{"compound": "ordered GeSe0.75S0.25", "space_group": "P-1", "system": "Mn interstitial defect, an ordered alloy, with the pure elements as reservoirs", "method": "rev-vdW-DF2 with HSE06 band edges", "remark": "a lower state may be missing; not checked against measurements", "defect formation enthalpy with the Fermi energy at midgap [eV]": 1.08, "most stable charge state with the Fermi level at midgap [e]": 1}
{"compound": "wurtzite InN", "space_group": "P63mc", "system": "Nb on In's site, with the pure elements as reservoirs", "method": "HSE06", "remark": "an unsure finite-size correction; a hybrid suits this metal reservoir poorly; not checked against measurements", "defect formation enthalpy with the Fermi energy at midgap [eV]": -4.62, "most stable charge state with the Fermi level at midgap [e]": 2, "E_f(q = +2, EF = E_VBM) [eV]": -5.30}
{"compound": "ordered AlSb0.5As0.5", "space_group": "P-4m2", "system": "Ag interstitial defect, an ordered alloy, with the pure elements as reservoirs", "method": "r2SCAN+rVV10 with HSE06 band edges", "remark": "a lower state may be missing; not checked against measurements", "defect formation enthalpy with the Fermi energy at midgap [eV]": 1.24, "most stable charge state with the Fermi level at midgap [e]": 1}
{"compound": "ordered In0.25Al0.75P", "space_group": "P-43m", "system": "Ga-on-Al substitution, an ordered alloy, with the pure elements as reservoirs", "method": "rev-vdW-DF2 with HSE06 band edges", "remark": "not checked against measurements", "defect formation enthalpy with the Fermi energy at midgap [eV]": 0.53, "most stable charge state with the Fermi level at midgap [e]": 0.00}
{"compound": "ordered Mg0.25Zn0.75Se", "space_group": "P-43m", "system": "Pt-on-Mg substitution, an ordered alloy, with the pure elements as reservoirs", "method": "HSE06", "remark": "a hybrid suits this metal reservoir poorly; not checked against measurements", "defect formation enthalpy with the Fermi energy at midgap [eV]": 3.80, "most stable charge state with the Fermi level at midgap [e]": 0.00, "E_f(q = +1, EF = E_VBM) [eV]": 2.99, "E_f(q = 0, EF = E_VBM) [eV]": 3.80, "E_f(q = -1, EF = E_VBM) [eV]": 5.58, "E_f(q = -2, EF = E_VBM) [eV]": 8.11}
{"compound": "alpha-molybdenum(IV) telluride", "system": "Au-on-Mo substitution, with the pure elements as reservoirs", "method": "r2SCAN+rVV10 with HSE06 band edges", "remark": "not checked against measurements", "defect formation enthalpy with the Fermi energy at midgap [eV]": 3.39, "most stable charge state with the Fermi level at midgap [e]": 0.00}
{"compound": "trigonal yttrium oxide fluoride", "system": "Br-on-O substitution, with the pure elements as reservoirs", "method": "HSE06", "remark": "not checked against measurements", "defect formation enthalpy with the Fermi energy at midgap [eV]": 5.07, "most stable charge state with the Fermi level at midgap [e]": 1, "E_f(q = +1, EF = E_VBM) [eV]": 1.75, "E_f(q = 0, EF = E_VBM) [eV]": 7.32, "E_f(q = -1, EF = E_VBM) [eV]": 13.26}
{"compound": "stibnite (diantimony trisulfide)", "system": "Na-on-Sb substitution, on the 4c site with 6 S neighbours at a mean 2.84 Å, with the pure elements as reservoirs", "method": "r2SCAN+rVV10 with HSE06 band edges", "remark": "a lower state may be missing; not checked against measurements", "defect formation enthalpy with the Fermi energy at midgap [eV]": -1.58, "most stable charge state with the Fermi level at midgap [e]": -2}
{"compound": "ferroelectric lithium metaniobate", "system": "Ir-on-Li substitution, with the pure elements as reservoirs", "method": "HSE06", "remark": "a hybrid suits this metal reservoir poorly; not checked against measurements", "defect formation enthalpy with the Fermi energy at midgap [eV]": 3.04, "most stable charge state with the Fermi level at midgap [e]": 2, "E_f(q = +5, EF = E_VBM) [eV]": -7.38, "E_f(q = +4, EF = E_VBM) [eV]": -6.17, "E_f(q = +3, EF = E_VBM) [eV]": -4.35, "E_f(q = +2, EF = E_VBM) [eV]": -2.09}
{"compound": "inverse spinel dizinc stannate", "space_group": "P4122", "system": "Au interstitial defect, with the pure elements as reservoirs", "method": "r2SCAN with HSE06 band edges", "remark": "a lower state may be missing; not checked against measurements", "defect formation enthalpy with the Fermi energy at midgap [eV]": 3.02, "most stable charge state with the Fermi level at midgap [e]": 1}
{"compound": "orthorhombic tritantalum pentanitride", "system": "Bi-on-Ta substitution, on the 4c site with 6 N neighbours at a mean 2.08 Å, with the pure elements as reservoirs", "method": "HSE06", "remark": "a hybrid suits this metal reservoir poorly; not checked against measurements", "defect formation enthalpy with the Fermi energy at midgap [eV]": 7.65, "most stable charge state with the Fermi level at midgap [e]": 0.00, "E_f(q = +4, EF = E_VBM) [eV]": 5.24, "E_f(q = 0, EF = E_VBM) [eV]": 7.65, "E_f(q = -2, EF = E_VBM) [eV]": 10.41}
{"compound": "ordered Ga0.5Al0.5Sb", "space_group": "P-4m2", "system": "Pd-on-Ga substitution, an ordered alloy, with the pure elements as reservoirs", "method": "r2SCAN+rVV10 with HSE06 band edges", "remark": "a lower state may be missing; not checked against measurements", "defect formation enthalpy with the Fermi energy at midgap [eV]": 1.54, "most stable charge state with the Fermi level at midgap [e]": -1}
{"compound": "ordered Ga0.75Al0.25P", "space_group": "P-43m", "system": "Nb-on-Al substitution, an ordered alloy, with the pure elements as reservoirs", "method": "rev-vdW-DF2 with HSE06 band edges", "remark": "not checked against measurements", "defect formation enthalpy with the Fermi energy at midgap [eV]": 2.43, "most stable charge state with the Fermi level at midgap [e]": 0.00}
{"compound": "MgAl2O4 spinel", "space_group": "Fd-3m", "system": "Pd on Al's site, with the pure elements as reservoirs", "method": "rev-vdW-DF2 with HSE06 band edges", "remark": "not checked against measurements", "defect formation enthalpy with the Fermi energy at midgap [eV]": 7.76, "most stable charge state with the Fermi level at midgap [e]": 0.00}
{"compound": "cubic scandium sesquioxide", "space_group": "Ia-3", "system": "Ba-on-Sc substitution, on the 8a site with 6 O neighbours at a mean 2.12 Å, with the pure elements as reservoirs", "method": "rev-vdW-DF2 with HSE06 band edges", "remark": "not converged with the cell's size; not checked against measurements", "defect formation enthalpy with the Fermi energy at midgap [eV]": 4.70, "most stable charge state with the Fermi level at midgap [e]": -1}
{"compound": "rhombohedral barium metatitanate", "space_group": "R3m", "system": "Na interstitial defect, with the pure elements as reservoirs", "method": "r2SCAN with HSE06 band edges", "remark": "a lower state may be missing; not checked against measurements", "defect formation enthalpy with the Fermi energy at midgap [eV]": 1.80, "most stable charge state with the Fermi level at midgap [e]": 1}
{"compound": "silicon carbodiimide nitride", "space_group": "Aea2", "system": "Be-on-Si substitution, with the pure elements as reservoirs", "method": "rev-vdW-DF2 with HSE06 band edges", "remark": "not checked against measurements", "defect formation enthalpy with the Fermi energy at midgap [eV]": 1.26, "most stable charge state with the Fermi level at midgap [e]": -2}
{"compound": "BN", "space_group": "F-43m", "system": "Ce on B's site, with the pure elements as reservoirs", "method": "r2SCAN with HSE06 band edges", "remark": "not converged with the cell's size; not checked against measurements", "defect formation enthalpy with the Fermi energy at midgap [eV]": 12.24, "most stable charge state with the Fermi level at midgap [e]": 1}
{"compound": "Ge4SeS3", "space_group": "P-1", "system": "As on Ge's site, an ordered alloy, on the 2i site with 2 S + 1 Se neighbours at a mean 2.47 Å, with the pure elements as reservoirs", "method": "r2SCAN+rVV10 with HSE06 band edges", "remark": "not checked against measurements", "defect formation enthalpy with the Fermi energy at midgap [eV]": 0.94, "most stable charge state with the Fermi level at midgap [e]": 1}
{"compound": "antimonselite (diantimony triselenide)", "system": "K-on-Sb substitution, on the 4c site with 6 Se neighbours at a mean 2.95 Å, with the pure elements as reservoirs", "method": "HSE06", "remark": "not checked against measurements", "defect formation enthalpy with the Fermi energy at midgap [eV]": -1.29, "most stable charge state with the Fermi level at midgap [e]": -2, "E_f(q = 0, EF = E_VBM) [eV]": -0.76, "E_f(q = -2, EF = E_VBM) [eV]": 0.15}
{"compound": "hafnium(IV) silicate", "space_group": "I41/amd", "system": "Au-on-Si substitution, with the pure elements as reservoirs", "method": "r2SCAN with HSE06 band edges", "remark": "not converged with the cell's size; not checked against measurements", "defect formation enthalpy with the Fermi energy at midgap [eV]": 11.63, "most stable charge state with the Fermi level at midgap [e]": -1}
{"compound": "B-Nb2O5", "space_group": "C2/c", "system": "interstitial Ar, with the pure elements as reservoirs", "method": "HSE06", "remark": "a lower state may be missing; not checked against measurements", "defect formation enthalpy with the Fermi energy at midgap [eV]": 4.95, "most stable charge state with the Fermi level at midgap [e]": 0.00, "E_f(q = +4, EF = E_VBM) [eV]": -1.31, "E_f(q = 0, EF = E_VBM) [eV]": 4.95}
{"compound": "ordered AlSb0.75As0.25", "space_group": "P-43m", "system": "O interstitial defect, an ordered alloy, with the pure elements as reservoirs", "method": "HSE06", "remark": "a lower state may be missing; not checked against measurements", "defect formation enthalpy with the Fermi energy at midgap [eV]": -1.96, "most stable charge state with the Fermi level at midgap [e]": -2, "E_f(q = +1, EF = E_VBM) [eV]": -1.72, "E_f(q = 0, EF = E_VBM) [eV]": -1.65, "E_f(q = -2, EF = E_VBM) [eV]": -0.54}
{"compound": "ordered AlSb0.125As0.875", "space_group": "F-43m", "system": "Ag-on-Al substitution, an ordered alloy, on the 16e site with 4 As neighbours at a mean 2.48 Å, with the pure elements as reservoirs", "method": "HSE06", "remark": "not checked against measurements", "defect formation enthalpy with the Fermi energy at midgap [eV]": 2.66, "most stable charge state with the Fermi level at midgap [e]": -1, "E_f(q = 0, EF = E_VBM) [eV]": 3.12, "E_f(q = -1, EF = E_VBM) [eV]": 3.49, "E_f(q = -2, EF = E_VBM) [eV]": 4.42}
{"compound": "3R-moly disulfide", "space_group": "R3m", "system": "Sc-on-Mo substitution, with the pure elements as reservoirs", "method": "rev-vdW-DF2 with HSE06 band edges", "remark": "not checked against measurements", "defect formation enthalpy with the Fermi energy at midgap [eV]": -0.29, "most stable charge state with the Fermi level at midgap [e]": -1}
{"compound": "cubic boron monophosphide", "system": "Au interstitial defect, with the pure elements as reservoirs", "method": "r2SCAN with HSE06 band edges", "remark": "a lower state may be missing; not checked against measurements", "defect formation enthalpy with the Fermi energy at midgap [eV]": 8.83, "most stable charge state with the Fermi level at midgap [e]": 1}
{"compound": "Aurivillius-phase strontium bismuth tantalum oxide", "space_group": "Cmc21", "system": "In-on-Ta substitution, with the pure elements as reservoirs", "method": "HSE06", "remark": "a hybrid suits this metal reservoir poorly; not checked against measurements", "defect formation enthalpy with the Fermi energy at midgap [eV]": 6.96, "most stable charge state with the Fermi level at midgap [e]": -2, "E_f(q = 0, EF = E_VBM) [eV]": 9.04, "E_f(q = -2, EF = E_VBM) [eV]": 10.71}
{"compound": "B1 lead monoselenide", "system": "Y-on-Pb substitution, with the pure elements as reservoirs", "method": "r2SCAN+rVV10 with HSE06 band edges", "remark": "not checked against measurements", "defect formation enthalpy with the Fermi energy at midgap [eV]": -3.79, "most stable charge state with the Fermi level at midgap [e]": 1}
{"compound": "ordered Ga0.25Al0.75P", "space_group": "P-43m", "system": "Ir-on-Al substitution, an ordered alloy, with the pure elements as reservoirs", "method": "HSE06", "remark": "a hybrid suits this metal reservoir poorly; not checked against measurements", "defect formation enthalpy with the Fermi energy at midgap [eV]": 2.54, "most stable charge state with the Fermi level at midgap [e]": 0.00, "E_f(q = +2, EF = E_VBM) [eV]": 1.34, "E_f(q = +1, EF = E_VBM) [eV]": 1.66, "E_f(q = 0, EF = E_VBM) [eV]": 2.54, "E_f(q = -1, EF = E_VBM) [eV]": 4.06}
{"compound": "α-As2Te3", "space_group": "C2/m", "system": "Pb on As's site, on the 4i site with 3 Te neighbours at a mean 2.67 Å, with the pure elements as reservoirs", "method": "HSE06", "remark": "not checked against measurements", "defect formation enthalpy with the Fermi energy at midgap [eV]": -0.61, "most stable charge state with the Fermi level at midgap [e]": -1, "E_f(q = -1, EF = E_VBM) [eV]": -0.24}
{"compound": "YAG (yttrium aluminium garnet)", "system": "Sr-on-Y substitution, with the pure elements as reservoirs", "method": "rev-vdW-DF2 with HSE06 band edges", "remark": "not checked against measurements", "defect formation enthalpy with the Fermi energy at midgap [eV]": 2.96, "most stable charge state with the Fermi level at midgap [e]": -1}
{"compound": "ordered In0.25Al0.75As", "space_group": "P-43m", "system": "O interstitial defect, an ordered alloy, with the pure elements as reservoirs", "method": "r2SCAN with HSE06 band edges", "remark": "a lower state may be missing; not checked against measurements", "defect formation enthalpy with the Fermi energy at midgap [eV]": -1.86, "most stable charge state with the Fermi level at midgap [e]": -2}